At the hybrid DFT (HSE06) level, osmium substituting for titanium (Os_Ti) in tetragonal STO (charge -1, spin 1/2, about C4h symmetry) (remark: some of the distortion may be the host's own) shows a net spin on all the O atoms of 0.28 electrons, a net spin on all the Os atoms of 0.77 electrons, a net spin on all the Sr atoms of 0.00 electrons and a net spin on all the Ti atoms of -0.05 electrons.